Simulation summary

1. orthorhombic K4IBrCl2F4 in Amm2, No. 38: HSE06 ΔE_mix vs. I4mm K2BrClF2 and I4mm K2IClF2 -2.561 meV atom⁻¹
2. AuAsO3 in C2/m, neutral Au-on-As antisite, 30-atom cell, from the pure elements: r²SCAN E_f 4.84 eV
3. monoclinic LaBa3O4 (010) surface in C2/m, No. 12, 3.8 Å slab: r2SCAN+D3(BJ)-ATM theoretical band gap Eg 0.00 eV
4. K2SiAs2 in Ibam: HSE06 theoretical largest eigenvalue gap in the neighborhood of the Fermi level 1.707 eV, theoretical E_LUMO − E_HOMO 1.707 eV